- SrCa5Zn6 in Cmmm, (100) surface, 7.8 Å film: BEEF-vdW density of states within about 0.2 eV of the Fermi energy 0.941 states/eV per atom